First-principles data

PtTm (P6_3/mmc, hexagonal) by r²SCAN with the RPA's correction -> RPA-corrected average energy of a set of vacancies 2.12 eV
hafnium monosilicide (HfSi) (Cmcm, orthorhombic) by r²SCAN with the RPA's correction -> RPA-corrected average energy of a set of vacancies 1.96 eV
Hf3Al (Pm-3m) by r²SCAN with the RPA's correction -> RPA-corrected average energy of a set of vacancies 2.29 eV
Au5Ba (P6/mmm, hexagonal) by r²SCAN with the RPA's correction -> RPA-corrected average energy of a set of vacancies 0.79 eV
Pt5ScSi (P4/mmm, tetragonal) by r²SCAN with the RPA's correction -> RPA-corrected average energy of a set of vacancies 1.95 eV
TiTaAl2 (I4/mmm) by r²SCAN with the RPA's correction -> RPA-corrected average energy of a set of vacancies 2.11 eV
AlFe7 (I4/mmm, tetragonal) by r²SCAN with the RPA's correction -> RPA-corrected average energy of a set of vacancies 1.87 eV
CsCl-type PdMg by r²SCAN with the RPA's correction -> RPA-corrected average energy of a set of vacancies 1.27 eV
B2 CoFe (Pm-3m, cubic) by r²SCAN with the RPA's correction -> RPA-corrected average energy of a set of vacancies 1.74 eV
TaAu2 (I4/mmm) by r²SCAN with the RPA's correction -> RPA-corrected average energy of a set of vacancies 1.96 eV
Ru2LaSi2 (I4/mmm, tetragonal) by r²SCAN with the RPA's correction -> RPA-corrected average energy of a set of vacancies 3.24 eV
ScPd2Zn (I4/mmm) by r²SCAN with the RPA's correction -> RPA-corrected average energy of a set of vacancies 1.48 eV